## Ga2SbAs (Cm)
SCAN+rVV10 results
remark: doubtful: it includes the strain energy of another functional's geometry
excess enthalpy over a mechanical mixture of P63mc GaAs and P63mc GaSb: 33.96 meV/atom

## CsRb3Cu2As2 (cesium rubidium copper arsenide) (Pm), Sn substitutional on As (9-fold site), Sn doping level: 25%
TASK results
net μ_spin per cell: 1 μB
max. atomic spin moment ms: 0.171 μB